Calculated properties

compound; space group; case; method; remark; surface energy [J/m²]
ordered Ga₀.₄Al₀.₆As; Cm; (11-20) surface, d_slab = 6.0 Å; DFT-LDA; doubtful: it includes the strain energy of another functional's geometry; 0.94
Ni₅Pd; C2/m; (1 0 0) surface, d_slab = 18.6 Å; PET-OMat-S (machine-learned potential); -; 2.12
Zn5SSe4; I-4m2; (100) surface, 5.9 Å film; DFT (PBEsol); -; 0.46
ordered AlP₀.₄As₀.₆; R3m; (11-20) surface, d_slab = 7.9 Å; r2SCAN meta-GGA; -; 0.90
NbZrP; Pnma; (0 0 1) surface, d_slab = 8.2 Å; DFT (PBEsol); -; 2.29
Ga2AlP3; P3m1; (11-20) surface, 7.8 Å film; DFT (PBE); -; 0.78
ordered NiP₀.₅As₀.₅; P-6m2; (11-20) surface, d_slab = 3.5 Å; PET-OMat-S (machine-learned potential); -; 0.60
t-lanthanum vanadate; -; (1 0 0) surface, d_slab = 11.3 Å; r2SCAN meta-GGA; doubtful: it includes the strain energy of another functional's geometry; 0.52
hexagonal rubidium antimonide; P6₃/mmc; (0001) surface, d_slab = 5.6 Å; revPBE+D3(BJ); doubtful: it includes the strain energy of another functional's geometry; 0.25
B3 aluminum antimonide; -; (1 1 0) surface, d_slab = 17.4 Å; DFT (PBE); doubtful: it includes the strain energy of another functional's geometry; 0.58
AlGa₃P₃As; R3m; (11-20) surface, d_slab = 3.9 Å; DFT (PBEsol); -; 0.68
Ti2CN; R-3m; (11-20) surface, 7.6 Å film; DFT (PBE); -; 3.11
rock-salt TiN; Fm-3m; (001) surface, 6.3 Å film; DFT (PBE); doubtful: it includes the strain energy of another functional's geometry; 1.18
ordered CdS₀.₇₅Se₀.₂₅; P3m1; (11-20) surface, d_slab = 4.2 Å; PET-OMAD-S (machine-learned potential); -; 0.32
NaCl-type silver chloride; -; (1 1 0) surface, d_slab = 9.6 Å; r2SCAN+rVV10; doubtful: it includes the strain energy of another functional's geometry; 0.56
NiCu; P-6m2; (11-20) surface, 6.2 Å film; EAM (force field); -; 1.83